{"formula": "RbEuGdS₃", "sg": "P3m1", "xc": "DFT (PBE)", "formation energy [eV per atom]": -1.94}
{"formula": "Rb₂Mn₃F₁₂", "sg": "R3̄m", "xc": "r²SCAN+U", "formation energy [eV per atom]": -2.83}
{"formula": "NiTa₂Se₂S₃", "sg": "Cmcm", "xc": "r²SCAN+rVV10", "formation energy [eV per atom]": -0.98}
{"formula": "K₂HgBr₄", "sg": "Fd3̄m", "xc": "r2SCAN meta-GGA", "formation energy [eV per atom]": -1.34, "expt.": "K2HgBr4 (phase not stated): formation enthalpy -963.6 kJ/mol"}
{"formula": "RbYSe2", "sg": "P63/mmc", "xc": "r2SCAN meta-GGA", "formation energy [eV per atom]": -2.00}
{"formula": "CsMgAlF₆", "sg": "F4̄3m", "xc": "r2SCAN meta-GGA", "formation energy [eV per atom]": -3.54}
{"formula": "Cs₂PtF₆", "sg": "P3̄m1", "xc": "HSE06 hybrid DFT", "formation energy [eV per atom]": -2.28}
{"formula": "Rb₇Mn₂F₁₁", "sg": "I4/mmm", "xc": "r²SCAN+U", "formation energy [eV per atom]": -2.96}
{"formula": "Ti₂Ta₃C₃Br", "sg": "P3̄m1", "xc": "r2SCAN meta-GGA", "formation energy [eV per atom]": -0.91}
{"formula": "K2MnS2", "sg": "Ibam", "xc": "HSE06 hybrid DFT", "formation energy [eV per atom]": -1.30}
{"formula": "CuGaF₆", "sg": "P2₁/c", "xc": "DFT (PBE)", "formation energy [eV per atom]": -1.96}
{"formula": "LiVCoGe", "sg": "F4̄3m", "xc": "DFT (PBE)", "formation energy [eV per atom]": -0.22}